compound, symmetry, system, functional, result
tetragonal SnPd14Zr, P4/mmm, "neutral Pd vacancy defect (Vac_Pd) (site 4 of 5), 32-atom cell", HSE06, density of states within about 0.4 eV of the Fermi energy 0.570 states/eV per atom
IrTiO4, -, "(110)-oriented slab, about 9 Å thick ({100} on the underlying tetragonal axes), with Se for the outermost O", r2SCAN, vacuum work function 5.52 eV